r2SCAN+rVV10 run on Bi(0001) on MoB(112) (α-MoB structure) finished: W_sep = 1.06 J m-2, contact angle = 0 °, interfacial separation = 2.18 Å